* tetragonal Ge1 Hf1 O8 Ti1 Zr1 in I-4, +1.5% uniaxial strain parallel to [001]: GGA-PBEsol energy relative to the unstrained structure 1.830 meV/atom, uniaxial stress σ (positive in tension) 3.948 GPa
* hexagonal Ga1 S1 Se1 Tl1 in P-6m2, +3% uniaxial strain parallel to [11-20]: rVV10 energy relative to the unstrained structure 3.776 meV/atom, uniaxial stress σ (positive in tension) 1.449 GPa